First-principles data

## monoclinic Ba2Ti2N3F3 (space group No. 8)
r2SCAN meta-GGA results
remark: doubtful
electronic DOS in a window of about ±0.2 eV centered on the Fermi energy: 0.254 states/eV per atom

## rhombohedral GaInO3 (space group No. 155)
DFT-LDA results
calculated min. direct gap: 1.805 eV
experiment: GaInO3 (β-Ga2O3 type, C2/m): band gap = 3.3 eV (approximate)

## Mg3H4Se5 (space group P-3m1), at 2 GPa
PBE+D3(BJ) results
average volume per atom: 17 Å³ per atom

## HfSiC2 (space group P63mc)
DFT (PBEsol) results
directionally averaged hole effective mass (harmonic mean): 0.382 m_e
G_H: 56.13 GPa
E_Hill: 152.0 GPa
C11: 291.6 GPa
C12: 101.9 GPa

## monoclinic In3Cu5O4 (space group No. 5)
DFT (PBEsol) results
G_H: 6.34 GPa
E_Hill: 17.85 GPa
VRH Poisson's ratio: 0.408
longitudinal sound velocity v_l (polycrystalline): 2.558 km/s
v_t (polycrystal): 1.009 km/s
Debye temperature from elastic constants: 134.7 K

## tetragonal LaAgSb2 (space group No. 129), (100) plane strained biaxially by +2.4%
DFT (PBEsol) results
average volume per atom: 26 Å³ per atom

## CdMnCl4, two-dimensional crystal, in-plane ε_xx = ε_yy = +3.6%
DFT (PBEsol) results
IP: 6.3 eV

## C11b NbSi2
optB88-vdW results
electronic DOS in a window of about ±0.2 eV centered on the Fermi energy: 0.329 states/eV per atom
average electron speed at the Fermi level: 6.624 10⁵ m/s

## orthorhombic CoNiGeSi (space group No. 26)
DFT (PBEsol) results
maximum distance from Ge to its first-shell neighbors: 2.693 Å

## hexagonal TiNbAlC (space group No. 187)
r2SCAN meta-GGA results
average volume per atom: 14 Å³ per atom

## rhombohedral MgCdZn3S5 (space group No. 160)
PBE+D4 results
directionally averaged hole effective mass (harmonic mean): 0.548 m_e

## Pt10Tl2AsP (space group Pmmm), -1.6% uniaxial strain along [100]
DFT (PBEsol) results
electronic DOS in a window of about ±0.4 eV centered on the Fermi energy: 0.255 states/eV per atom
strain-induced change in total energy: 1.825 meV/atom
uniaxial stress (tension positive): -2.004 GPa

## trigonal ZrSnS2Se2 (space group No. 156)
r²SCAN+D3(BJ) results
average volume per atom: 24 Å³ per atom

## Pt3Ga3BC (space group Amm2)
PET-OMat-S (machine-learned potential) results
heat of formation: 0.3 eV per atom

## BaMnPSb (space group I4/mmm)
SevenNet-0 (machine-learned potential) results
heat of formation: -0.7 eV per atom

## cubic LiPtCd2 (space group No. 225)
DFT (PBE) results
average volume per atom: 18 Å³ per atom

## rhombohedral ZrW3TiC5 (space group No. 160), at p = 12 GPa
DFT (PBEsol) results
average volume per atom: 10 Å³ per atom

## cubic CaAu5 (space group No. 216)
RPBE results
electronic DOS in a window of about ±0.2 eV centered on the Fermi energy: 0.315 states/eV per atom

## hexagonal ZnS (space group No. 186), (0001) plane strained biaxially by -0.8%
DFT (PBEsol) results
calculated band-gap energy: 2.1 eV
experiment: unstrained ZnS (phase not stated): band gap = 3.8 eV (298 K)

## orthorhombic Au2Ag3In3 (space group No. 25)
MACE-MPA-0 (machine-learned potential) results
heat of formation: -0.1 eV per atom

## trigonal Sn2S2SeTe (space group No. 156)
PET-OMAD-S (machine-learned potential) results
remark: doubtful: it includes the strain energy of another functional's geometry
heat of formation: -0.1 eV per atom

## PtPdSi2 (space group Pmn21), +2.4% biaxial strain in the (100) plane, other dimensions held
SCAN results
electronic DOS in a window of about ±0.2 eV centered on the Fermi energy: 0.241 states/eV per atom

## orthorhombic CsMnPO4 (space group No. 62)
PBE+U results
heat of formation: -2.6 eV per atom

## Sn3GeSi2N8 (space group Pm), -2% biaxial strain in the (001) plane
DFT (PBEsol) results
calculated band-gap energy: 1.0 eV